{"formula": "RhPb", "sg": "P6/mmm, No. 191", "xc": "r2SCAN meta-GGA", "mean Bader basin volume (Rh) [Å³]": 18.0, "mean Bader basin volume (Pb) [Å³]": 23.9}
{"formula": "K2Hf(PO4)2", "sg": "P-3", "xc": "r2SCAN meta-GGA", "mean Bader basin volume (K) [Å³]": 20.4, "mean Bader basin volume (Hf) [Å³]": 9.9, "mean Bader basin volume (P) [Å³]": 2.7, "mean Bader basin volume (O) [Å³]": 16.9}